DFT results

LDA run on MoSi2-type Au2Al (101) surface [I4/mmm], 15.6-Å-thick slab (remark: doubtful: it includes the strain energy of another functional's geometry) finished: surface energy = 1.49 J m-2
r2SCAN+rVV10 run on Ti2NbC (110) surface [C2/m], 10.3-Å-thick slab (remark: doubtful: it includes the strain energy of another functional's geometry) finished: surface energy = 2.61 J m-2
PET-MAD-S 1.6 (machine-learned potential) run on Ag3In2Sn2 [C2/m] finished: volume per atom = 23.1 Å3/atom
r2SCAN run on ordered In0.25Ga0.75P0.25Sb0.75 [P1], Ge_Sb (next to 3 Ga and 1 In), site fraction 1/12 finished: cell length a = 4.236 Å, lattice constant b = 7.394 Å, c lattice constant = 7.458 Å, avg. dopant–NN distance (4 neighbors) = 2.471 Å, volumetric strain based on volume per atom = -1.678 %